Task: estimate the GGA-PBEsol result for Zr₄CdGa [No. 97] (+2% [110] uniaxial strain, lateral dimensions fixed).
Answer: density of states within about 0.2 eV of the Fermi level 0.999 states/eV per atom, energy relative to the unstrained cell 4.159 meV/atom and uniaxial stress, positive in tension 3.206 GPa

Task: estimate the GGA-PBEsol result for PbSnSSe [No. 10] ((010) in-plane biaxial strain of -1.6%).
Answer: volume 25.5 Å³/atom

Task: estimate the LDA result for TiRhCuPb [F-43m].
Answer: energy of formation -0.18 eV/atom

Q: What does r2SCAN-L give for Bi2Te3-type In2Te3 [R-3m] (+2.4% uniaxial strain along [0001], other dimensions held)?
A: The density of states within about 0.2 eV of the Fermi level is 0.288 states/eV per atom.

Task: estimate the rev-vdW-DF2 result for ordered CsYS₁.₅Te₀.₅ [No. 156].
Answer: theoretical smallest direct gap 1.575 eV

Task: estimate the LDA result for In3Ga2Al2P7 [I-4m2].
Answer: hole mass (harmonic mean over directions) 0.227 m_e

Q: What does r²SCAN give for cubic perovskite YAlO3 [Pm-3m]?
A: The hole mass (harmonic mean over directions) is 0.757 m_e.

Q: What does r²SCAN give for V₅Pt [No. 2]?
A: The lattice constant a is 3.054 Å, the lattice constant b is 4.940 Å, the lattice constant c is 5.927 Å, the density is 9.262 g/cm³, the mean distance to the nearest neighbour is 2.561 Å and the mean distance from Pt to its 14 nearest neighbours is 2.786 Å.

Q: What does r²SCAN give for Sn2Hg4Se5Te [P3m1]?
A: The energy of formation is -0.18 eV/atom.

Task: estimate the HSE result for CaNbO₃ [No. 74] (remark: doubtful: it includes the strain energy of another functional's geometry).
Answer: energy of formation -2.83 eV/atom

Q: What does GGA-PBEsol give for Ba2SrO3 [Immm] (+3% uniaxial strain along [010]) (remark: without LO-TO splitting)?
A: The top optical phonon is 334 cm-1.

Q: What does r²SCAN give for Mn₃Si [No. 194] (lattice fixed to that of Mn₃Ge)?
A: The net moment is 2.59 μB/atom.